Calculated properties

* SiCl3* on Si-terminated IrSi(011) (setting with b < a < c): r2SCAN+rVV10//rev-vdW-DF2 (remark: the same calculation in rev-vdW-DF2 missed its lab check; some starts fell apart, so it may be short-lived) formation energy taking HCl(g), SiH4(g) and H2(g) as reference states -4.22 eV
* interstitial fluorine in amorphous indium gallium oxide (In:Ga = 1:1), at a site where it rests at charge -1 as a fluoride ion, with F bonded to Ga at 1.99 Å, Ga at 2.07 Å, Fermi level at the conduction band minimum, against ½F2: HISS (remark: a learned potential made the glass; not checked against measurements; one site in one model) defect formation energy, q = -1 -3.74 eV
* CH3C(O)O* on Ir(211): r2SCAN+rVV10//rev-vdW-DF2 (remark: the same calculation in rev-vdW-DF2 missed its lab check) formation energy taking CH4(g), H2O(g) and H2(g) as reference states 0.77 eV
* SiCl2I adsorbed on the Si-terminated NbSi2(10-12) surface: RPBE//rev-vdW-DF2 (remark: the same calculation in rev-vdW-DF2 missed its lab check) formation energy (gas-phase reference states: HCl, SiH4, HI, H2) -2.23 eV
* Al(CH3CH(CH2)CH3)2Cp adsorbed on Al-terminated Al3Ta(110): rev-vdW-DF2 (remark: this method missed its lab check; some starts fell apart, so it may be short-lived) energy of formation from gaseous Al(CH3CH(CH2)CH3)2Cp -1.10 eV, formation energy E_f with respect to solid aluminum and gaseous CH4 and H2 9.79 eV
* CH3CHCHC surface species on an WSi2(112) slab (tetragonal, Si-terminated): RPBE//rev-vdW-DF2 (remark: the same calculation in rev-vdW-DF2 missed its lab check) formation energy with CH4(g) and H2(g) as reference states 4.28 eV
* interstitial F in amorphous InGaZnO4, at a site where it rests at charge -1 as a fluoride ion, with F bonded to In at 2.12 Å, In at 2.12 Å, Fermi level at the conduction band minimum, against ½F2: HISS (remark: a learned potential made the glass; not checked against measurements; one site in one model) defect formation energy, q = -1 -4.26 eV
* CoCl adsorbed on the Al/Co-terminated CoAl(110) surface: rev-vdW-DF2 (remark: this method missed its lab check; the program warned about an electronic state) formation energy E_f with respect to solid cobalt and gaseous HCl and H2 -0.55 eV
* CF2C(O)CHC(CF3)O adsorbed on Ru(0001): optB88-vdW//rev-vdW-DF2 (remark: the same calculation in rev-vdW-DF2 missed its lab check) formation energy (gas-phase reference states: H2O, CH4, HF, H2) 7.32 eV
* OH adsorbed on Mo(110) already carrying 6.2 Br adatoms per square nanometre, 1.12 nm² cell: r2SCAN+rVV10//rev-vdW-DF2 (remark: the same calculation in rev-vdW-DF2 missed its lab check on clean surfaces) formation energy with H2O(g) and H2(g) as reference states -1.30 eV, adsorption energy difference from the bare surface (positive if weaker) 0.26 eV
* single Ti vacancy in amorphous Ti47N33O20, mean over sites: r2SCAN (remark: not checked against measurements; a learned potential made the glass; sites were chosen for an easy hop of the host's atom) vacancy formation energy with μ_Ti = E_bulk(Ti) 2.36 eV
* interstitial O in amorphous In-Ga oxide (In:Ga = 3:1), at a site where it rests at charge 0 as a peroxide ion, with O bonded to Ga at 2.07 Å, In at 2.25 Å, In at 2.61 Å, and O bonded to In at 2.05 Å, In at 2.19 Å, Fermi level at the conduction band minimum, against ½O2: DD-PBE0 (remark: a learned potential made the glass; not checked against measurements, and a related check on crystals missed; one site in one model) defect formation energy, q = 0 1.04 eV, defect formation energy, q = -2 -0.62 eV
* interstitial H near the interface of HfO2/SiO2 on Si(110), 0.1 Å into the amorphous SiO2 from interface 3, the second interface of SiO2 with HfO2, bonded to 1 O at charge +1, bonded to 2 Hf at charge -1, Fermi level at the VBM of Si, against H2 molecules: r2SCAN (remark: one site in one model; not checked against measurements) formation energy (q = +1) 0.33 eV, formation energy (q = 0) 2.33 eV, formation energy (q = -1) 1.82 eV
* an interstitial O2 molecule in amorphous In-Ga-Zn oxide (In:Ga:Zn = 2:1:3), mean over sites beside voids, Fermi level at the conduction band minimum, against O2 gas: DD-PBE0 (remark: a learned potential made the glass; not checked against measurements, and a related check on crystals missed; without dispersion) defect formation energy, q = 0 1.66 eV, defect formation energy, q = -1 0.57 eV, defect formation energy, q = -2 -0.41 eV
* Mo(HCl)(NH)Cl2 adsorbed on Mo/N-terminated β-Mo2N(001): optB88-vdW//rev-vdW-DF2 (remark: the same calculation in rev-vdW-DF2 missed its lab check; some starts fell apart, so it may be short-lived) energy of formation from Mo(s), HCl(g), NH3(g) and H2(g) -3.92 eV
* C2 adsorbed on the Ni/Si-terminated NiSi(111) surface: rev-vdW-DF2 (remark: this method missed its lab check) formation energy with CH4(g) and H2(g) as reference states 3.58 eV
* CH3NCH adsorbate on γ-phase TiAl(110) with Al termination: optB88-vdW//rev-vdW-DF2 (remark: the same calculation in rev-vdW-DF2 missed its lab check) formation energy taking CH4(g), NH3(g) and H2(g) as reference states 1.62 eV
* single Ta vacancy in amorphous TaC, mean over sites: PBEsol on r2SCAN geometries (remark: not checked against measurements; a learned potential made the glass; sites were chosen for an easy hop of the host's atom) vacancy formation energy with μ_Ta = E_bulk(Ta) 3.52 eV
* SiBrN(CH3)2 on Si-terminated hexagonal MoSi2(10-11): RPBE//rev-vdW-DF2 (remark: the same calculation in rev-vdW-DF2 missed its lab check) formation energy referenced to gas-phase CH4, NH3, SiH4, HBr and H2 0.91 eV
* BO adsorbed at the Ni-terminated (100) face of δ-Ni2Si, with axes b < a < c: rev-vdW-DF2 (remark: this method missed its lab check) formation energy taking BH3(g), H2O(g) and H2(g) as reference states -2.12 eV
* SiN(C(CH3)(NCH3))(CH3) surface species on cobalt (0001): RPBE//rev-vdW-DF2 (remark: the same calculation in rev-vdW-DF2 missed its lab check) formation energy (gas-phase reference states: CH4, NH3, SiH4, H2) 4.72 eV
* near-interface O vacancy in Al2O3/Ge(001), 1.4 Å into the amorphous Al2O3 from interface 1, the upper (001) face of Ge against Al2O3, at a site bonded to 1 Al + 1 Ge, Fermi level at the VBM of Ge, against O2 molecules: HISS (remark: one site in one model; includes a wider rearrangement of the stack; the carrier is trapped on other atoms nearby; not checked against measurements) formation energy (q = +1) 2.61 eV
* Cl_O in amorphous In-Ga-Zn-O (In:Ga:Zn = 2:2:1), at an O site originally bonded to In at 2.21 Å, In at 2.23 Å, In at 2.29 Å, In at 2.44 Å, Fermi level at the conduction band minimum, against ½Cl2 and ½O2: r2SCAN (remark: a learned potential made the glass; not checked against measurements; one site in one model) defect formation energy, q = +1 0.95 eV
* RhI* on Rh(111): rev-vdW-DF2 (remark: this method missed its lab check) formation energy E_f with respect to solid rhodium and gaseous HI and H2 -0.76 eV
* incorporated water (one molecule, as H2O or two hydroxyls) in amorphous In-Ga-Zn-O with [In]:[Ga]:[Zn] = 1:4:1, at a site beside a void where it rests at charge 0 as two hydroxyls, with O bonded to Ga at 2.01 Å, In at 2.11 Å, and O bonded to Ga at 1.93 Å, In at 2.33 Å, Fermi level at the conduction band minimum, against water vapour: DD-PBE0 (remark: a learned potential made the glass; not checked against measurements, and a related check on crystals missed; without dispersion; one site in one model) defect formation energy, q = 0 -0.58 eV
* CH3C(CH3)CH3 adsorbed on Ru/Si-terminated CsCl-type RuSi(110): rev-vdW-DF2 (remark: this method missed its lab check) formation energy with CH4(g) and H2(g) as reference states 2.31 eV
* interstitial chlorine in amorphous gallium zinc oxide (Ga:Zn = 5:1), at a site where it rests at charge -1 as a chloride ion, with Cl bonded to Ga at 2.30 Å, Zn at 2.33 Å, Zn at 2.81 Å, Fermi level at the conduction band minimum, against ½Cl2: HISS (remark: a learned potential made the glass; not checked against measurements; one site in one model; includes a lasting rearrangement of the glass) defect formation energy, q = -1 -1.42 eV
* Pt(CH3)2(CO)* on Si-terminated PtSi(011) (setting with b < a < c): optB88-vdW//rev-vdW-DF2 (remark: the same calculation in rev-vdW-DF2 missed its lab check; some starts fell apart, so it may be short-lived) energy of formation from Pt(s), CH4(g), H2O(g) and H2(g) 2.75 eV
* atomic H adsorbed on Co/Si-terminated CoSi(100) precovered with 20.5 Co per nm², 1.17 nm² cell: RPBE//rev-vdW-DF2 (remark: the same calculation in rev-vdW-DF2 missed its lab check on clean surfaces) energy of formation from H2(g) -0.45 eV, adsorption energy difference from the bare surface (positive if weaker) -0.33 eV
* N_O in amorphous In-Ga-Zn-O (In:Ga:Zn = 3:2:1), at an O site originally bonded to Ga at 1.88 Å, Ga at 1.89 Å, In at 2.25 Å, In at 2.29 Å, Fermi level at the conduction band minimum, against ½N2 and ½O2: r2SCAN (remark: a learned potential made the glass; not checked against measurements, and a related check on crystals missed; one site in one model) defect formation energy, q = +1 5.37 eV, defect formation energy, q = -1 4.14 eV
* N vacancy near the interface of a SiO2 layer on top of Si3N4, 6.2 Å into the amorphous Si3N4 from interface 2, at a site bonded to 3 Si, Fermi level at the VBM of amorphous Si3N4, against N2 molecules: HISS (remark: one site in one model; not checked against measurements) formation energy (q = +2) 1.06 eV, formation energy (q = 0) 4.31 eV, formation energy (q = -1) 7.70 eV, formation energy (q = -2) 11.58 eV, formation energy (q = -3) 15.51 eV
* near-interface N vacancy in Si2N2O/Si(001), 2.6 Å into the amorphous Si2N2O from interface 2, at a site bonded to 3 Si, Fermi level at the VBM of Si, against N2 molecules: HSE06 (remark: one site in one model; the defect moves or rebonds away from this site; not checked against measurements) formation energy (q = +1) 2.55 eV